Calculated properties

Formula & System & Method & Remark & Transition-state level on the energy profile, with the gas-phase reactant as zero [eV] \\
\hline
reaction Ru(PhEt)(chd)* → Ru(cyclo[C(CHCH3)CHCHCHCHCH])(chd)* + H* on Ru(0001) precovered with 7.5 CO per nm² & 1.59 nm² cell, PhEt: ethylbenzene, chd: 1,3-cyclohexadiene & rev-vdW-DF2 & this method missed its lab check on clean surfaces' barriers; the barrier may be too high, as the path starts above the reactants' lowest state; any barrier to entering the layer is left out & -1.49 \\